Calculated properties

Within DFT-LDA, polar orthorhombic (Pca21) Hf0.5Zr0.5O2 with Ti on 12.5% of the cation sites (σ = 0, one Hf14Zr14Ti4O64 SQS supercell, coherent polarization reversal with polar/spacer layer exchange) (remark: not checked against measurements) is found to have an energy of the switched state relative to the initial state, with the dopant sites unchanged of 0.6 meV per formula unit and a c-axis spontaneous polarization, half the polarization change on switching of 57.9 μC cm⁻².
Within r2SCAN+rVV10, a Si atom (bonded to 3 H and N; Si-N 1.74 Å; one of 2 alike) of intact adsorbed trisilylamine on (2×2)-O/Ru(0001) (0.25 ML, hcp hollow) (surface concentration Γ = 0.99 nm⁻²) (remark: at best metastable, as a reacted form is lower) is found to have a shortest Si–H bond of 1.47 angstrom, a maximum Si–H bond length of 1.57 angstrom and a Δz above the uppermost heavy atom of the adsorbate-free surface of 1.8 angstrom.
the gas-phase ligand exchange BBr3 + AlCl3 → BBr2Cl + AlBrCl2 was studied in ωB97X-D3(BJ), where its B-Cl bond length in the first product (bond formed by the reaction) equals 1.73 angstrom, its Mayer bond index for the B-Cl bond formed in the first product equals 1.36, its Hirshfeld charge of B in the first product equals 0.11 e, its Al-Br bond length in the second product (bond formed by the reaction) equals 2.22 angstrom, its Mayer's bond order for the new aluminum-bromine bond in the second-listed product equals 1.27 and its Hirshfeld charge at the Al center of the second product equals 0.51 e.
The substitutional Ti-S pair (both on Cu sites) in Cu [No. 225] (108-site supercell, pair separation 4.54 Å, lattice-site separation 4.37 Å, 2 common host neighbors) was studied in r2SCAN meta-GGA (remark: this method missed its lab check on indium's pairs in Cu and Ag), where its E_bind (> 0 attractive, < 0 repulsive) equals 0.036 eV.